Computed values

When an In atom (with a share of the trapped electrons; neighbours O at 2.14, 2.18, 2.19 and 2.24 Å; nearest metal In at 3.04 Å; 4.88 Å from the defect) at interstitial H (charge -1; as a hydroxyl; nearest metals In at 2.3 Å, In at 2.7 Å, In at 2.7 Å, In at 2.8 Å and In at 3.1 Å) in amorphous In2O3 is calculated with DFT (r2SCAN) (remark: such values missed their lab check, which had only other elements; a learned potential made the glass; it may ionize in a larger cell; metals trap two of the electrons, and in HSE06 such forms are almost never as stable as charge +1; includes a lasting rearrangement of the glass), the QCC C_Q for In-115 is 148 MHz and the electric field gradient asymmetry parameter is 0.47. When Ru₄₈W₁₂C₄₀ (amorphous) (liquid-quenched, without atomic vibrations) is calculated with PBEsol + Kubo-Greenwood (remark: the same calculation in r2SCAN missed its lab check on glasses; some light atoms bonded to each other; a learned potential made the glass), the ρ_0 is 162 μΩ cm. We ran HISS on N_O-H complex near the a-Al₂O₃/a-In₃GaZn₂O₈ interface (0.1 Å into the a-In₃GaZn₂O₈ from interface 1) (remark: one site in one model; shallow levels aren't counted; the passivant doesn't stay bonded at the defect; includes a wider rearrangement of the stack; a more oxidized form may be more stable; its depth differs with its charge) and found that its stable defect charge at E_F − E_V = 0, with E_V that of a-In₃GaZn₂O₈ is 6 e and its equilibrium defect charge in the n-type limit, E_F = E_C of amorphous In₃GaZn₂O₈ is 0.00 e. We ran r2SCAN on r2SCAN+rVV10 geometries on a Zr atom (bonded to 4 Cl, and to 2 N of the surface) of intact adsorbed ZrCl4 on bare GaN (101̄0) substrate (at a coverage of 1.01/nm²) and found that its ground-state partial charge on Zr from Bader analysis is 2.34 e. When a single Ta adatom on hydroxylated monoclinic HfO2(-111), with 2.3 terminal OH and 2.3 bridging OH per nm² (adsorbate–surface reactions permitted) is calculated with DFT-PBEsol (remark: the same calculation in r2SCAN+rVV10 missed its lab check; may include a change of the surface itself; it reacts with the surface, and a lower structure may well be missing), the binding energy relative to the free atom (positive = bound) is 4.90 eV. When an O atom (bonded to 2 Si at 1.63 to 1.65 Å with an angle of 137°; 2.5 Å from the defect's centre; at the Si0.75Ge0.25/SiO2 interface at the channel's lower face) at interstitial H (charge -1; 1.3 Å into the amorphous SiO2 from the Si0.75Ge0.25/SiO2 interface at the channel's lower face) in a stack of HfO₂/SiO₂ on strained Si₀.₇₅Ge₀.₂₅(001) with the in-plane lattice constant of Si is calculated with HSE06 ΔSCF (remark: atoms' shifts narrowly missed their lab check; one small model of the interface; the alloy is an ordered stand-in), the O 1s chemical shift relative to the same atom in the absence of the defect is -0.45 eV. We ran r2SCAN+rVV10 on a top Al atom (originally bonded to 3 F and 3 O) carrying 1 Br (the surface has 1 F fewer) on surface-fluorinated α-Al₂O₃(0001), 10.2 F nm⁻² (on a reconstructed surface, cell area 1.37 nm²) (remark: the surface has many rebuilt forms, and lower ones may exist) and found that its outward displacement Δz of the aluminum atom is 0.02 Å and its number of bonds anchoring the aluminum atom to the surface that remain is 5. We ran RPBE//rev-vdW-DF2 on Ti(N(CH3)2)2Cl2 adsorbed on Si-terminated C54-TiSi2(111) precovered with 8.8 Si per nm² (1.82 nm² cell) (remark: the same calculation in rev-vdW-DF2 missed its lab check on clean surfaces; the search may have missed a lower arrangement of the layer; the clean surface's cell may differ in width; it binds differently on the clean surface) and found that its ΔΔE_ads vs. clean surface (positive = weaker binding) is 0.29 eV. We ran ωB97M-V//ωB97X-D3(BJ) on the abstraction reaction SiH(CH₃)₃ + CH₃ → Si(CH₃)₃ + CH₄ in the gas phase and found that its Eckart tunneling correction factor for the highest transition state at 100 °C is 2.6, its Eckart tunneling correction factor for the highest transition state at 200 °C is 1.8, its Eckart tunneling correction factor for the highest transition state at 300 °C is 1.5 and its Eckart tunneling correction factor for the highest transition state at 400 °C is 1.3. We ran r2SCAN+rVV10 on a surface Si atom (bonded to 3 Si, and to Cl of the adsorbate; 0.2 Å above the adsorbate-free surface's top heavy atom) beside reacted SiH2Cl2 (split into ClH2Si (on Si) and Cl (on Si)) on Si(111)-2×2 with adatoms plus rest atoms, clean (at a coverage of 0.65/nm²) (remark: the real surface's full reconstruction is left out; other products may be lower) and found that its length of the Si–Si bond is 2.46 Å and its surface–adsorbate Si–Cl bond length is 2.07 Å. We ran ωB97M-V/C-PCM//B3LYP-D4 on bond-breaking attack by aqueous HF, with H₃O⁺ present, on the Zr–O bond of the Zr-silicate model cluster ZrF₃–OSi(OH)₃ (3 additional H2O treated explicitly, pre-associated etchant at 1 mol dm⁻³, initial addition of the new group to the metal as an alternative to the lowest route found) (remark: this method missed its lab check; the metal has fewer neighbors than in many solids, so may react far more easily than its film; the metal may hold too few waters; ωB97M-V's barriers on metals are below measured ones; forms with a further bridge, which can be much lower, were left out) and found that its largest free energy barrier at 25 °C measured from the reactants or any preceding minimum is 25.2 kJ/mol. When a Ga atom (bonded to 5 O at 1.81 to 2.07 Å) in amorphous 1:2:1 indium-gallium-zinc oxide (undefected host, quenched structure no. 7) is calculated with HSE06 on r2SCAN geometries (remark: such values missed their lab check; a learned potential made the glass), the C_Q(⁷¹Ga) is 19.5 MHz. When an O atom (bonded to 2 In and 2 Zn; 3.01 Å from the defect) at an O vacancy (charge +2; the missing O was bonded to 2 In and 2 Zn; nearest metals Zn at 2.2 Å, In at 2.5 Å, In at 2.6 Å, Zn at 2.7 Å and Zn at 3.1 Å) in amorphous In-Zn-O with In:Zn = 1:2 is calculated with LAK on r2SCAN geometries (remark: such values missed their lab check; a learned potential made the glass; the sign means little, as η is near 1), the ¹⁷O NMR quadrupolar coupling parameter C_Q is -3.39 MHz. When intact adsorbed TiI4 on clean Ir(111) (at a coverage of 0.98/nm²) is calculated with r2SCAN on r2SCAN+rVV10 geometries (remark: partly dissociated, with a bond stretched by over 18%; at best metastable, as a reacted form is lower), the work function after adsorption is 4.31 eV. We ran optB88-vdW//rev-vdW-DF2 on Si₂H₆* dissociation to 2 SiH₃* on the Si termination of TaSi₂(101̄2), precovered with 6.5 I per nm² (lateral cell area: 1.53 nm²) (remark: the same calculation in rev-vdW-DF2 missed its lab check on clean surfaces' barriers; the surface itself rearranges; the layer rearranges into a higher form than its reference, and a lower one may exist; an adsorbed state may be short-lived; the search may have missed a lower arrangement of the layer; no saddle, and the path may rise further) and found that its peak energy of the proposed pathway relative to the adsorbed products at infinite separation is 0.14 eV. When the etch step *PdF + *F → PdF2(g) (the Pd is an adatom, and takes F from the terrace) on Pd(111) with 3.8 F per nm² on its terrace (1.05 nm² cell) is calculated with RPBE//r2SCAN+rVV10 (remark: not checked against measurements; its electronic state is in doubt; the open-shell product is less sure), the reaction energy including product desorption is 0.91 eV, the energy to desorb the gaseous product is 1.78 eV and the product desorption energy from the most stable adsorption geometry found is 1.84 eV. When an In atom (neighbours O at 2.11, 2.17, 2.21 and 2.43 Å; H at 1.74 Å; nearest metal Ga at 3.09 Å; 1.74 Å from the defect) at an O vacancy with one H 2.5 Å away (charge -1; as H on metal; the missing O was bonded to 3 In and 1 Ga; the metals nearest to the vacant site are Ga at 1.6 Å, In at 2.1 Å, In at 2.2 Å, In at 2.4 Å and In at 3.6 Å) in amorphous 10:1:1 indium-gallium-zinc oxide is calculated with HSE06 on r2SCAN geometries (remark: such values missed their lab check, which had only other elements; a learned potential made the glass; the structure isn't a minimum in HSE06; metals trap two of the electrons, and in HSE06 such forms are almost never as stable as charge +1), the QCC C_Q for In-115 is -403 MHz and the electric field gradient asymmetry parameter is 0.84. When the reaction WOF4* + Si* → WOF3* + SiF* on Si-terminated tetragonal WSi2(112) precovered with 12.9 O per nm² (lateral cell area: 1.24 nm²) is calculated with optB88-vdW//rev-vdW-DF2 (remark: the same calculation in rev-vdW-DF2 missed its lab check on clean surfaces' barriers; the barrier may be too high, as the path starts above the reactants' lowest state; the surface itself rearranges; the layer rearranges into a higher form than its reference, and a lower one may exist; may include a further rebuilding of the surface; the clean surface was searched harder than the layer; it binds differently on the clean surface), the ΔE_TS relative to the clean surface (gas-phase reference for both) is 3.60 eV. When an F atom (bonded to Ge of the surface) of reacted SF6 (split into F3S (on Ge), F (on Ge) and 2 × F (on Si)) on bare Si0.5Ge0.5(100), with buckled dimers (p(2×2)) (coverage 0.82 per nm²) is calculated with r2SCAN on r2SCAN+rVV10 geometries (remark: one random arrangement of the alloy; other products may be lower), the ground-state partial charge on F from Bader analysis is -0.70 e, the final-state Bader charge of F, including the core-hole charge is 0.01 e and the adsorbate Bader electron gain in the core-hole state (overstates charge transfer) is 0.25. We ran rev-vdW-DF2 on CH₃CH₂I* → CH₂CH₂I* + H* on Rh(111) already carrying 3.0 × 10¹⁴ PF₃/cm² (lateral cell area: 1.01 nm²) (remark: this method missed its lab check on clean surfaces' barriers; further bonds break past the saddle) and found that its forward activation barrier from the adsorbed reactant is 0.87 eV and its ΔE_TS relative to the clean surface (gas-phase reference for both) is 0.59 eV. We ran DFT (r2SCAN) on Pnma NiSi(010) ∥ TaN(0001) (WC-type, Ta-terminated) coincidence interface with P on an Si site (one impurity atom per 1.42 nm², near-coincidence match of 5:19 surface cells, in-plane rotation 7.4°, misfit accommodated by straining TaN 3.5% and -3%) (remark: not checked against measurements; an idealized interface, with no sites tried inside the TaN; the host has moments that may be an artifact; the conductor would break within itself first) and found that its E_FS^seg, bulk NiSi substitutional site to NiSi fracture surface (negative if bound) is -1.09 eV. When the band of the skeletal bend at CH bonded to two C and Ir (mixed with the antisymmetric Ir-C stretch of CH bonded to two C and Ir; skeletal bend at Ir bonded to four C and O; the 4th highest in wavenumber of 4 such; one mode per cell) at the reacting site after the step O-H* + Ir(MeCp)(chd) → O-Ir(chd)* + MeCpH (chd = 1,3-cyclohexadiene) on low-cristobalite SiO₂(101) (single-silanol coverage: 4.9 nm⁻²) (A_cell = 1.6 nm²) is calculated with DFT-PBEsol (remark: not checked against measurements; the product may have lower forms; rough, from few k-points), the I_IR per cell (in-plane, x + y) is 3.9 km/mol. When a Si dangling bond with three N back-bonds and added SH near the Si₃N₄ interface on the polar faces of GaN (depth 1.0 Å in a-Si₃N₄ from interface 2 with the N face (0001̄) of GaN) is calculated with hybrid DFT (HSE06) (remark: one site in one model; the passivant also bonds to other atoms), the spin-only total magnetic moment of the supercell, charge state 0 is 0.00 Bohr magnetons. When the reaction SiH₃CH₃* → SiH₂CH₃* + H* on Si-terminated CoSi₂(111) precovered with 1.8 PF₃ per nm² (lateral cell area: 1.12 nm²) is calculated with optB88-vdW//rev-vdW-DF2 (remark: the same calculation in rev-vdW-DF2 missed its lab check on clean surfaces' barriers), the forward activation barrier from the adsorbed reactant is 0.57 eV, the reverse barrier height, E_b,rev, from products at infinite separation on the surface is 1.12 eV and the ΔE_TS relative to the clean surface (gas-phase reference for both) is -0.01 eV. We ran PBE0-D3(BJ)//ωB97X-D3(BJ) on gaseous Ru(CH3N(CH3)NH)Cl3 (remark: a ground state's spin is unsure) and found that its S–T gap (E_triplet − E_singlet) is -3.5 kJ/mol. When an N atom (bonded to H, C and Si; accepting an H bond from O) of intact adsorbed SiH2(NHtBu)2 on hydroxylated monoclinic ZrO2(-111), with 4.5 bridging OH per nm² (coverage 0.75 per nm²) is calculated with r2SCAN on r2SCAN+rVV10 geometries (remark: a bond of the surface opens), the ground-state partial charge on N from Bader analysis is -1.55 e, the final-state Bader charge of N, including the core-hole charge is -1.35 e and the adsorbate Bader electron gain in the core-hole state (overstates charge transfer) is 0.20. When Cd_Mo in 2H-molybdenum diselenide (each chemical potential set to the energy per atom of the pure element) is calculated with r2SCAN+rVV10 with HSE06 band edges (remark: not checked against measurements), the midgap formation energy is 4.52 eV and the stable charge state q at midgap E_F is -1 e. When an ordered monolayer of the thiol C10H5F17S (R-SH → RS* + ½ H2, R = 1H,1H,2H,2H-perfluorodecyl) on clean Nb(110) (Γ = 3.72 molecules nm⁻², 2/cell) is calculated with rev-vdW-DF2, the number of gauche defects in the tails is 0 per cell, the avg. no. of bonds to substrate is 4 per molecule and the mean d(S_mol–Nb_surf) is 2.60 Å. When the gas-phase formation of RuOBrF₃ and HF from RuOF₄ and HBr by protonolysis is calculated with CCSD(T)//ωB97X-D3(BJ) (remark: the same calculation in ωB97M-V missed its lab check on transition metals' reaction enthalpies), the ΔH of reaction at 298 K is -67.2 kJ/mol. When Sb_W in tungsten mononitride (space group Pm3̄m) (Δμ_i ≤ 0 and vacancy E_f ≥ 0 as the only bounds on the rich limits, no limits from other compounds) is calculated with PBEsol on r2SCAN geometries (remark: not checked against measurements), the heat of solution of bulk antimony at the W-rich limit is 4.90 eV and the heat of solution of bulk antimony at the N-rich limit is 3.80 eV. We ran r2SCAN+rVV10+SOC on Si adsorbed on free-standing single-layer InSe (remark: such values missed their lab check) and found that its (2+/1+) charge transition level above the VBM is 0.21 eV, its (2+/1+) charge transition level below the CBM is 1.84 eV and its ε(+2/+1) vs. vacuum is -6.03 eV. We ran DFT (r2SCAN) on interstitial hydrogen in amorphous indium yttrium oxide (In:Y = 5:1) (remark: a learned potential made the glass; not checked against measurements; the RPA puts such levels lower in energy) and found that its site-to-site standard deviation of the charge transition level ε(+1/-1) with the -1 state restricted to the hydride is 0.24 eV.